- CoAgAl in P3m1, +0.8% biaxial strain in the (0001) plane: r2SCAN meta-GGA net magnetization 0.51 Bohr magnetons per atom
- aluminum tantalum nitride Al₃Ta₃N₈ in Pm, no. 6, +1.5% biaxial strain parallel to (001): r2SCAN meta-GGA average electron effective mass 1.09 mₑ
- Cu2NCl in P3m1: DFT (PBEsol) formation energy from the elements 0.26 eV/atom
- intermetallic CoPtNi₂ in C2/m, no. 12: DFT (PBE) ρ 12.56 g/cc, mean nearest-neighbour distance 2.530 Å, a-axis lattice constant 8.499 Å, unit cell dimension b 2.633 Å, lattice constant c 4.465 Å, conventional unit cell angle β 100.7 degrees
- TaW3Ag in Cm, -1% uniaxial strain along [001]: DFT (PBEsol) average volume per atom 16.1 A^3/atom
- Cr₃Te₂Se in P-6m2, no. 187: DFT (PBEsol) average volume per atom 20.9 A^3/atom
- Zn₃Bi₂S₂Cl₈ in C2/m, no. 12: PET-MAD-S 1.6 (machine-learned potential) formation energy from the elements -1.07 eV/atom
- ordered Hf₀.₂₅Ti₀.₇₅O₂ in Cmmm, no. 65, +1% biaxial strain parallel to (001): DFT (PBE) calculated Eg 2.03 eV